Calculated properties

| Crystal | Space group | System | Method | Remark | Result | measured |
|---|---|---|---|---|---|---|
| NbVO4 | I41md | (110) surface, 9.4 Å film | r²SCAN | - | near-Fermi-level density of states (DOS, window half-width ≈ 0.2 eV) 0.244 states/eV per atom; degree of spin polarisation around E_F 100 %; max. atomic spin moment m_s 1.474 μ_B | - |
| ordered Si0.5Ge0.25Sn0.25 | P3m1 | Mg dopant on a Sn site (MgSn), 11.1% Mg substitution | PBEsol | - | near-Fermi-level density of states (DOS, window half-width ≈ 0.4 eV) 0.147 states/eV per atom | - |
| S2 Se2 Sn1 V1 | - | isolated sheet | PBE | - | magnetic moment per atom 0.1 μB per atom | - |
| C1 N2 Nb1 Ta2 | Amm2 | (010) facet, 9.2 Å thick film | PBE | - | average distance from each atom to its closest neighbor 2.057 Å; vertical distance between the film's topmost and bottommost nuclei 8.306 Å; minimum distance between any two atoms 1.969 Å | - |
| Pd6NiPtGe4Si4 | Cm | - | MACE-MPA-0 (machine-learned potential) | - | bulk modulus K 130 GPa | - |
| ordered Sn0.5Ge0.5 | Pmma | In dopant on a Sn site (InSn), 25% In substitution | PBEsol | - | a 4.020 Å; lattice parameter b 4.384 Å; cell parameter along the c axis 6.394 Å; mean dopant-site bond length (CN = 4) 2.718 Å; relative change in mean atomic volume -1.386 % | - |
| As2 Pd2 Sr1 | I4/mmm | Ag dopant on a Pd site (AgPd), 25% Ag substitution | r²SCAN | - | near-Fermi-level density of states (DOS, window half-width ≈ 0.4 eV) 0.340 states/eV per atom | - |
| potassium tungstate | C2/m | neutral K vacancy defect (VK) (site 2 of 2), 28 atoms per supercell | r²SCAN | - | total spin magnetic moment of the cell 1 μ_B; max. atomic spin moment m_s 0.143 μ_B | - |
| ordered Ge0.25Si0.75O2 | Cmmm | Al dopant on a Ge site (AlGe), 1-in-4 replacement | PBEsol | - | computed largest gap near E_F 3.509 eV; computed HOMO-LUMO gap 0.000 eV | - |
| rock-salt RbBr | Fm-3m | (001) surface, 10.2 Å film | PBEsol | - | ionization potential 5.9 eV | - |
| C3 Ge2 Si7 | Cm | neutral C vacancy defect (VC) (site 2 of 3), 36 atoms per supercell | r²SCAN | - | average outward breathing displacement of the defect's nearest neighbours -0.081 Å; largest displacement magnitude among host-lattice atoms 0.454 Å | - |
| dibarium nitride | R-3m | (10-11) facet, 10.1 Å thick film | PBEsol | - | average distance from each atom to its closest neighbor 2.624 Å; vertical distance between the film's topmost and bottommost nuclei 8.129 Å; minimum distance between any two atoms 2.573 Å | - |
| WMoSe2Te2 | Cm | sheet, 2 layers | rev-vdW-DF2 | - | computed lowest direct band-gap energy E_dir 1.050 eV | - |
| N4 Si2 Sn1 | P21/m | (010) facet, 7.6 Å thick film | r²SCAN | - | surface energy 2.1 J/m^2 | - |
| Fe2AlB2 MAB phase | - | N dopant on a B site (NB), 25% N substitution | PBEsol | - | a 2.782 Å; lattice parameter b 10.68 Å; cell parameter along the c axis 3.103 Å; mean dopant-site bond length (CN = 2) 1.471 Å; relative change in mean atomic volume 3.620 % | - |
| Ga1 Te4 V1 | P2/m | neutral Ga-on-Te antisite (Ga_{Te}) (next to 1 Ga and 2 V), vs. pure elements, 24 atoms/cell | SevenNet-l3i5 (machine-learned potential) | doubtful: it includes the strain energy of another functional's geometry | defect formation enthalpy ΔH_f 0.5 eV | - |
| MnPtSb | F-43m | (110) surface, 4.4 Å film | PBE | - | work function 4.4 eV | - |
| beta-LiPb | Pm-3m | neutral Pb vacancy, 32-atom cell, Pb-rich | PBE | doubtful | defect formation enthalpy ΔH_f 0.7 eV | - |
| Bi3SbTe6 | Cm | sheet, 1 layer | rVV10 | - | CBM depth below vacuum 4.6 eV | - |
| Hg2 Te3 Zn1 | Imm2 | (010) facet, 6.9 Å thick film | HSEsol | - | computed lowest direct band-gap energy E_dir 1.599 eV | - |
| rock-salt hafnium nitride | Fm-3m | (001) facet, 13.6 Å thick film | rev-vdW-DF2 | - | work function 2.7 eV | HfN (Fm-3m): work function = 3.7 eV |
| Ca2TeSe | P4/mmm | - | LDA | - | volume 28 A^3/atom | - |
| ordered In0.5Ga0.5P | P3m1 | Cd dopant on a Ga site (CdGa) (site 3 of 3), 11.1% Cd substitution | LDA | doubtful | total spin magnetic moment of the cell 0.249 μ_B; max. atomic spin moment m_s 0.047 μ_B | - |
| C3 Hf1 Nb1 Ta1 | P-3m1 | Sc dopant on a Hf site (ScHf), 1-in-6 replacement | PBE | - | near-Fermi-level density of states (DOS, window half-width ≈ 0.4 eV) 0.277 states/eV per atom | - |